First-principles data

When MgZr2Hg3 in P4/mmm is calculated with r2SCAN meta-GGA, the E_f is -0.24 eV atom⁻¹.